{"compound": "Mg8C8GeN15", "space_group": "#1", "system": "middle pair", "method": "HISS", "theoretical widest gap near the Fermi level [eV]": 2.251, "theoretical gap between filled and empty levels [eV]": 2.251}
{"compound": "Cu2Sb-type MnAlGe", "space_group": "P4/nmm", "system": "In substituting for Al, 1 in 8", "method": "LDA", "density of states within about 0.4 eV of the Fermi level [states/eV per atom]": 0.638, "spin polarisation near the Fermi level [%]": -29.91, "net spin moment of the cell [μB]": 15.84, "largest spin moment on one atom [μB]": 2.029}
{"compound": "Y5Ge3C", "space_group": "#193", "system": "Si_Ge defect, 1 of 12 replaced", "method": "PET-MAD-S 1.6 (machine-learned potential)", "substitution energy [eV]": 0.44}
{"compound": "SiC", "space_group": "#38", "system": "(010) slab, 9.4 Å slab", "method": "vdW-DF3-opt2", "theoretical band gap [eV]": 0.00, "experiment": "bulk SiC (4H, P63mc): band gap 3.26 eV (indirect)"}
{"compound": "BaSrCuSi2O7", "space_group": "#4", "method": "LDA", "remark": "doubtful: the gap is so narrow that the bands may be crossed or inverted", "theoretical band gap [eV]": 0.07}
{"compound": "Ti2Pt2CoCu3", "space_group": "#6", "method": "PET-OMat-S (machine-learned potential)", "volume [Å³ per atom]": 13.6}
{"compound": "Ru2IrNiAl4", "space_group": "R-3m", "method": "r2SCAN+rVV10", "density of states within about 0.4 eV of the Fermi level [states/eV per atom]": 0.184}
{"compound": "MgGa2SnN4", "space_group": "#25", "method": "SCAN", "electron effective mass [electron masses]": 0.14}